First-principles data

non-crystalline HfO$_{2}$ with 6.7 surface OH groups per square nanometer, reaction MoO2Cl2 → MoO2Cl* + Cl* at a full inhibitor layer of acetylacetone (enol) (bound by Hacac + OH* → C5H7O2* + H2O; 3.3 per nm²), less one molecule per cell,, in-plane cell area 1.19 nm², pressure of the gas 10 Pa | transition-state theory on ωB97M-V//r2SCAN+rVV10 (remark: not checked against measurements; from a constrained structure, not a true saddle; one patch of a glass that a learned potential made; the inhibitors move aside, over an unknown barrier; the product can fall back, so it assumes a further step that takes 1 s; the top may be a constrained point on the way into the layer; the top of the way in, as none of the reaction's own was located; with estimated vibrations) | log10 of the net rate per site in s⁻¹ at 250 °C, ignoring competing reactions -0.7
TiN(100) (clean surface), reaction Ru(tmm)(CO)3 → Ru(tmm)(CO)2* + CO* (Ru(tmm)(CO)3 = tricarbonyl(trimethylenemethane)ruthenium) at a full inhibitor layer of iodoethane (bound by EtI → C2H5* + I*; 1.7 per nm²), less one molecule per cell,, in-plane cell area 1.78 nm², pressure of the gas 10 Pa | transition-state theory on rev-vdW-DF2//r2SCAN+rVV10 (remark: not checked against measurements; an unconfirmed saddle; its electronic state is in doubt; with estimated vibrations) | Arrhenius activation energy of the reaction from the adsorbed state at 250 °C 0.76 eV | log k (base 10, k in s⁻¹) for the surface reaction from the adsorbed state at 250 °C 5.8 | log10 of the reverse rate constant in s⁻¹ at 250 °C -0.4 | log10(forward TOF / s⁻¹) at 250 °C, without the back reaction -0.8